Calculated properties

* double perovskite Ba2ScNbO6 (Fm-3m): HSE06 theoretical Eg^dir 4.196 eV
* HfPtS4 (P-3m1): Hartree-Fock theoretical Eg^dir 8.258 eV